LiHTaNbO6 [R3] by GGA-PBEsol -> mean atomic volume 10 Å3/atom
ordered Si0.5Ge0.5 [P3m1], under uniaxial strain of -1% in the [0001] direction by GGA-PBE -> calculated minimum direct band gap 0.689 eV
NiFe2 [Fm-3m] by PET-OMat-S (machine-learned potential) -> lowest zone-center optical phonon frequency (negative if imaginary) 194.4 1/cm
Ba2Ge [Pnma], -1% uniaxial strain along [100] by SevenNet-l3i5+D3(BJ) (machine-learned potential) -> total energy per atom referenced to zero strain 0.209 meV/atom, uniaxial tensile stress (negative in compression) -0.170 GPa
YSc2N3 [P-3m1] by MACE-MPA-0+D3(BJ) (machine-learned potential) -> formation energy -2.0 eV atom⁻¹
ordered In0.5Ga0.5N [P-4m2], uniaxial ε_[110] = +3%, ε⊥ = 0 by GGA-PBE -> total energy per atom referenced to zero strain 6.691 meV/atom, uniaxial tensile stress (negative in compression) 5.612 GPa
RbPb2I5 [I4/mcm], +2.25% biaxial strain in the (110) plane by PET-MAD-S 1.6 (machine-learned potential) -> total energy per atom referenced to zero strain 3.558 meV/atom, ⟨σ∥⟩ (tension positive) 0.585 GPa
frohbergite (FeTe2), under uniaxial strain of -1% in the [010] direction by GGA-PBE (remark: doubtful: the gap is so narrow that the bands may be crossed or inverted) -> calculated minimum direct band gap 0.634 eV
NaBiS2 [P4/mmm] by PET-OMat-S (machine-learned potential) -> mean atomic volume 23 Å3/atom
PdNi3Ge4 [Pm], (010) in-plane biaxial strain of -0.8% by optB86b-vdW -> calculated E_gap 0.0 eV
ordered Hf0.25Zr0.75S2 [P-4m2], at 3 GPa by GGA-PBEsol -> ΔV/V0 -2.739 %
ZrS2, 2D sheet, both in-plane lattice constants changed by +2% by GGA-PBEsol (remark: without LO-TO splitting) -> highest phonon wavenumber at q = 0 (without LO–TO splitting) 327 1/cm
orthorhombic SiSe2 [Ibam] by rev-vdW-DF2 -> conduction-band effective mass 0.61 m_e
ordered Cd0.5Mg0.5S0.5Se0.5 [P3m1], under uniaxial strain of +1.5% in the [1-100] direction by PBE+D4 -> conduction-band effective mass 0.15 m_e
CsCl-type OsSi by GGA-PBEsol -> cell parameter a 2.934 angstrom, volumetric mass density 14.36 g/cm^3, ⟨dNN⟩ 2.541 angstrom; vs measured: a = 2.96 Å (B2), density = 13.98 g/cm³ (CsCl type)
ordered Ba0.5Sr0.5HfO3 [P4/mmm], (110) in-plane biaxial strain of +0.8% by GGA-PBEsol -> lattice strain Δd/d0 of the (110) planes -0.537 %